Calculated properties

crystal; case; functional; remark; result
α-aluminium oxide; C_O–Ga_Al center, charge +1, spin 1/2, about C1 symmetry, nucleus: Al with 6 O at 1.81 to 2.00 Å, 2.93 Å from the atom with the most spin; HSE06; this charge is never the stable one; "quadrupole coupling eQVzz/h of ²⁷Al 6.06 MHz; field-gradient asymmetry η 0.68; net spin on the atom (in its Voronoi cell) 0.006 electrons; net s spin on the atom (in its PAW sphere) 0.002 electrons; net p spin on the atom (in its PAW sphere) 0.003 electrons; net d spin on the atom (in its PAW sphere) 0.001 electrons"
pre-reaction complex for the gas-phase abstraction reaction ReF6 + SiCl3 → ReF5 + SiCl3F; multiplicity = 3; ωB97X-D3(BJ); -; "Re-F distance (bond that the reaction breaks) 1.85 Å; Re-F Mayer bond order (bond that the reaction breaks) 1.00; Si-F distance (bond that the reaction forms) 3.20 Å; Si-F Mayer bond order (bond that the reaction forms) 0.00"
gaseous Zr(SH)3; name: tris(sulfanyl)zirconium; binary-encounter-Bethe (BEB) theory on G0W0 levels//ωB97X-D3(BJ); not checked against measurements; "electron-impact ionization rate coefficient (Maxwellian electrons, kT = 2 eV) 9.7e-16 m³/s; electron-impact ionization rate coefficient (Maxwellian electrons, kT = 3 eV) 6.5e-15 m³/s; electron-impact ionization rate coefficient (Maxwellian electrons, kT = 5 eV) 3.5e-14 m³/s; electron-impact ionization rate coefficient (Maxwellian electrons, kT = 10 eV) 1.6e-13 m³/s"
organosilica glass (SiCOH) with equimolar CH3 and Si (model composition Si22C22O33H66); reaction Si-CH3 + H2S → Si-SH + CH4 of one molecule with one Si-CH3 bond, for the bond with the lowest-energy transition state found; r²SCAN on r²SCAN+rVV10 geometries; "barely checked against measurements; the glass is a bond-switching model; probably about 0.2 eV too low, to judge by coupled cluster on molecules"; activation barrier (from the molecule's lowest state beside the bond) 2.19 eV
F/Al3Ta(110) (adatom, Al-terminated surface, preadsorbed I at 2.9 nm⁻²); surface cell area 1.4 nm²; RPBE//rev-vdW-DF2; the same calculation in rev-vdW-DF2 missed its lab check on clean surfaces; "adsorption energy (negative if bound) -4.93 eV; change in adsorption energy from the clean surface (positive if weaker) 0.19 eV"
(0001) surface of AlN, hydrogen-terminated away from the reaction site; "reaction C2H5* → H* + C2H4(g) (β-hydride elimination; the group's β H atom goes to a surface Al atom that is two bonds from its site) at two neighbouring top atoms (Al-C2H5 and Al-H), H on 3 of every 4 surface atoms, 1.00 nm² slab cell"; transition-state theory on rev-vdW-DF2//r²SCAN+rVV10; "not checked against measurements; the products lie above the transition state"; "log10 of the rate constant of crossing the barrier in s⁻¹ (1100 °C) 10.5; log10 of the rate constant of crossing the barrier in s⁻¹ (1350 °C) 11.0; log10 of the rate constant of crossing the barrier in s⁻¹ (1600 °C) 11.4"
free-standing (-111) slab of monoclinic (P21/c) Hf0.5Zr0.5O2 with 6 cation layers; Hf/Zr alternating planes, non-passivated, 2 Lu_Hf and 1 V_O in each 44 Å² cell, dopants placed in the outermost cation layer; r²SCAN on r²SCAN+rVV10 geometries; not checked against measurements; "solution energy (taking up bixbyite Lu2O3 and giving off monoclinic HfO2) -0.121 eV per Lu; change on doping in the vacuum-level step (face near the dopants minus far face) -0.88 eV"
Ga in place of one Ti atom 1.1 Å below the Si/Ti-terminated Ti5Si3(0001) surface; -; r²SCAN+rVV10 on rescaled rev-vdW-DF2 geometries; "the same calculation in rev-vdW-DF2 missed its lab check on pure metals; the slab may have a lower magnetic state"; substitution energy (Ga taken from gaseous GaH3 minus 3/2 H2, Ti returned to solid Ti) 0.12 eV
SiHI2* on I-precovered Ni-terminated δ-Ni2Si(100) (cell axes ordered b < a < c, 5.7 I per nm²); surface cell area 1.05 nm²; optB88-vdW//rev-vdW-DF2; "the same calculation in rev-vdW-DF2 missed its lab check on clean surfaces; an adsorbed state may be short-lived"; change in adsorption energy from the clean surface (positive if weaker) 1.24 eV
amorphous Ga-Zn-O with Ga:Zn = 1:5; "O atom (bonded to 1 Ga and 2 Zn; 2.78 Å from the defect) at an O vacancy holding two H (charge 0; as two H on metals; the missing O was bonded to 4 Zn; nearest metals Zn at 2.0 Å, Zn at 2.1 Å, Zn at 2.4 Å, Zn at 2.8 Å and Zn at 2.9 Å)"; r2SCAN; "not checked against measurements; a learned potential made the glass; includes a lasting rearrangement of the glass; with the core hole its sign may differ"; "initial-state O 1s binding-energy shift (relative to its element's mean in the defect-free film) -0.27 eV; initial-state O 1s binding-energy shift (relative to the same atom without the defect) -0.07 eV"
(101)-oriented alpha-cristobalite SiO2 with 4.9 Q3 Si-OH surface sites per nm²; band of the O-H stretch of hydrogen-bonded OH bonded to Si (one mode per cell) at the reacting site before the step O-Hf(OMe)3* → O-HfH(OMe)2* + H2C=O (earlier: Hf(OMe)4 monomer binds at O-H and loses OMe as MeOH), cell area 1.6 nm²; r²SCAN+rVV10; not checked against measurements; infrared intensity (per cell, field normal to the surface) 260 km/mol
hafnon (hafnium orthosilicate); Ni_Hf center, charge 0, spin 1, about C1 symmetry, nucleus: O with 1 Si at 1.61 Å, 1 Ni at 2.02 Å and 1 Hf at 2.08 Å, 2.02 Å from the atom with the most spin; HSE06; -; "isotropic ¹⁷O hyperfine coupling a -20.0 MHz; axial ¹⁷O hyperfine coupling b (A∥ = a + 2b) -5.73 MHz; quadrupole coupling eQVzz/h of ¹⁷O -3.22 MHz; field-gradient asymmetry η 0.85; net spin on the atom (in its Voronoi cell) 0.052 electrons; net s spin on the atom (in its PAW sphere) 0.005 electrons"